DFT results

Crystal & Symmetry & Case & Method & Band gap E$_g$ used in the calculation (HSE06 including spin–orbit interaction, overlap counted as negative) [eV] \\
\hline
gamma-PdCl$_2$ & #14 & temperature: 300, bands: hse06, doping: 19 & r²SCAN's bands fitted to HSE06's (with spin-orbit coupling) & 2.08 \\
Tl2PbOsO6 & R-3 & - & r²SCAN's bands fitted to HSE06's (with spin-orbit coupling) & 0.41 \\
Sr$_2$GaNbO$_6$ & #87 & temperature: 600, bands: hse06, doping: 21 & r²SCAN's bands fitted to HSE06's (with spin-orbit coupling) & 4.97 \\
Na2PdH4 & I4/mmm & temperature: 600, bands: hse06, doping: 21 & r²SCAN's bands fitted to HSE06's (with spin-orbit coupling) & 3.42 \\